- α-cristobalite SiO2(101) with 4.9 single silanols per nm², reaction O-AlMeCl* + H → O-AlCl* + CH4 (ligand's removal by a hydrogen atom; following O-H* + AlMe2Cl → O-AlMeCl* + CH4; the grafted Al is bonded to one O and one OH of the surface), 1.63 nm² cell: r2SCAN+rVV10 highest occupied level of the slab (before the step, relative to vacuum) -7.32 eV, lowest unoccupied level of the slab (before the step, relative to vacuum) -1.82 eV, change in the cell's outward dipole (at the transition state, from the surface before the step) 0.00 e Å
- Cr solute at the Σ5(310)[001] STGB in fcc Ir, solute on the most highly compressed Ir site, 0.94 nm² of boundary per solute atom: r²SCAN (remark: this method missed its lab check) segregation energy from a substitutional site in bulk Ir (negative if bound) -0.10 eV
- gaseous MeOCH2CH2OMe, name: 1,2-dimethoxyethane: binary-encounter-Bethe (BEB) theory on G0W0 levels//ωB97X-D3(BJ) (remark: not checked against measurements) total electron-impact ionization cross section at 12 eV 0.308 Å², total electron-impact ionization cross section at 15 eV 1.44 Å², total electron-impact ionization cross section at 20 eV 4.42 Å², total electron-impact ionization cross section at 30 eV 9.32 Å², total electron-impact ionization cross section at 50 eV 13.7 Å², total electron-impact ionization cross section at 70 eV 14.9 Å²
- Si-doped Σ9 (114)[11̄0] symmetric tilt grain boundary in fcc Cu, substitutional at Cu site, 3.69 solute atoms/nm²: LAK + Landauer transport (remark: the same calculation in r2SCAN missed its lab check on pure metals' clean boundaries; a lower structure may exist; may not be converged) specific resistance added to the clean boundary's 0.185 fΩ m², specific resistance 0.307 fΩ m², mean electron reflection probability 25.8 %, Landauer conductance per area 0.8388 ×10¹⁵ S/m²
- migration of the complex of substitutional Cr and a vacancy on Ni sites along the Σ3 (111) symmetric tilt grain boundary about [11̄0] in CsCl-structured NiAl: r²SCAN (remark: not checked against measurements; a path might leave an antisite behind; a lower path may exist) migration barrier (along [1-10]) 2.52 eV, migration barrier (along [11-2]) 2.52 eV, migration barrier in the easiest direction minus the bulk's -0.39 eV, migration barrier in the easiest direction minus the bulk's, plus the segregation energy -0.91 eV
- InGaZnO4 (R3m) with Ta on 6.25% of the Zn sites (7.7×10²⁰ cm⁻³), crystal with Ga and Zn in separate layers, periodic array of neutral dopants, at the undoped r2SCAN lattice, site symmetry m, no spin-orbit coupling: LAK on r2SCAN geometries (remark: the same calculation in HSE06 missed its lab check) optical effective mass along c (undoped host with as many electrons in rigid bands) 0.921 m_e, optical effective mass perpendicular to c (undoped host with as many electrons in rigid bands) 0.509 m_e
- pristine monoclinic HfO₂(001), C atom (in C5HF6O2; bonded to O and 2 C, and to O of the surface) of reacted hexafluoroacetylacetone (enol) (split into C5HF6O2 (on Hf and O) and H (on O)), coverage = 0.95/nm2: HSE06 ΔSCF on r2SCAN+rVV10 geometries (remark: its lab check passed, but had no case like this; the surface is metastable, as it has a lower form; other products may be lower) core-level C 1s binding energy (from the vacuum level of the adsorbate-free surface, calibrated to one measured line) 294.07 eV
- near-interface O interstitial in GeO₂/Ge(001), host a-GeO₂, depth from interface 1: 0.6 Å, bonded neighbors: 2 Ge at q = 0, 2 Ge at q = -2: HSE (remark: one site in one model) net spin moment (charge state -2) 0.00 μB, length of the O atom's shortest bond, to Ge (charge state -2) 1.710 Å, intrinsic atomic orbital (IAO) charge of the O atom (charge state -2) -0.84 e
- the reactant complex of the gas-phase ligand exchange B(CH3)3 + SiH3N(CH3)2 → B(CH3)2(N(CH3)2) + SiH3CH3, singlet: ωB97X-D3(BJ) Si-C distance (bond that the reaction forms) 3.03 Å, Si-C Mayer bond order (bond that the reaction forms) 0.04
- the reaction MoO2Cl2* → MoOCl2* + O* on Si-terminated Mo3Si(110) precovered with 7.4 CH3 per nm², 1.35 nm² cell: harmonic transition-state theory on RPBE//rev-vdW-DF2 (remark: the surface itself rearranges; the layer rearranges into a higher form than its reference, and a lower one may exist; the layer has a lower arrangement that the search missed; the barrier may be far too high, as the path may not begin at the reactant's lowest pose; the barrier may be far too high, as the top wasn't joined to the reactant; no saddle, as the path falls straight to the products; may be too fast, as any rise to the separated fragments isn't counted; the reactant is unbound in this method, so this means little) log10 of the forward rate constant in s⁻¹ (200 °C) 4.9, log10 of the forward rate constant in s⁻¹ (300 °C) 6.2, log10 of the forward rate constant in s⁻¹ (400 °C) 7.2
- bare cubic TaN(100), distorted, C atom (bonded to 3 H and C; one of 6 alike) of intact adsorbed W(NtBu)2(NMe2)2, coverage 0.65 per nm²: RPBE ΔSCF on r2SCAN+rVV10 geometries (remark: its lab check passed, but had no case like this; the thin slab distorts; the surface is metastable, as it has a lower form; the slab is probably too thin, so it may be 0.4 eV off; at best metastable, as a reacted form is lower; a bond of the surface opens; the hole is probably overscreened in this small cell; a charge-transfer final state, so the main line may lie higher) core-level C 1s binding energy (from the Fermi level, calibrated to one measured line) 285.85 eV
- Cl/Si(111) (initially one Cl atop each surface Si) with 0.9 × 10¹⁴ cm⁻² of the Cl replaced by F, recoil ejection of SiF from the surface, 7.732 eV center-of-mass recoil of SiF along the outward normal, with its Si atom 2.07 Å below the highest atom and 3 Si-Si bonds to the substrate, cell area 1.15 nm², T = 0 K, one trajectory: r2SCAN molecular dynamics kinetic energy of the SiF along the normal (at 113.59 fs) 0.96 eV, kinetic energy of the SiF along the normal (at 139.74 fs) 0.79 eV
- beta-Ga2O3 (C2/m), C on O's site next to C on O's site, charge +1, spin 1/2, on the O site with 3 Ga at a mean 1.91 Å and the O site with 3 Ga at a mean 1.91 Å, about Ci symmetry, nucleus: O with 3 Ga at 1.83 to 1.92 Å, 2.9 Å from the atom with the most spin, mean of 2 alike: PBEsol on HSE06 geometries isotropic ¹⁷O hyperfine coupling a -7.12 MHz, axial ¹⁷O hyperfine coupling b (A∥ = a + 2b) -2.42 MHz, quadrupole coupling eQVzz/h of ¹⁷O 6.43 MHz, net spin on the atom (in its Voronoi cell) 0.014 electrons
- H-decorated O vacancy near the Al₂O₃ interface on the As-terminated In₀.₅Ga₀.₅As(001) surface, 5.2 Å into amorphous Al₂O₃ from interface 1, the upper As-terminated In₀.₅Ga₀.₅As(001) face against Al₂O₃: TASK (remark: one site in one model; shallow levels aren't counted) stable charge across the gap of In0.5Ga0.5As 1 e
- CH₂CHCHCO(ads) on RuAl(110) with Al/Ru termination: detailed balance with unit sticking on optB88-vdW//rev-vdW-DF2 (remark: the same calculation in rev-vdW-DF2 missed its lab check on binding energies) log10 of the desorption rate constant in s⁻¹ (200 °C) -8.5, log10 of the desorption rate constant in s⁻¹ (300 °C) -3.6, log10 of the desorption rate constant in s⁻¹ (400 °C) -0.2
- CuAu-type In₀.₅Ga₀.₅As, defect pair of a beryllium-on-gallium substitution and a silicon-on-indium substitution, In and Ga in alternate (001) planes (the real alloy is mostly random), charge 0, C1 symmetry, local vibrational mode: the highest of 6: RPBE at r2SCAN's lattice harmonic wavenumber (64-site cell, one k-point) 490 cm-1